Simulation summary

BiF$_{16}$Fe$_{2}$Sb$_{3}$ (No. 8) was studied in r²SCAN, where its average volume per atom equals 14.7 Å3/atom.
Rb2CdF2Cl2 (I4/mmm) was studied in HSE, where its average volume per atom equals 24.4 Å3/atom.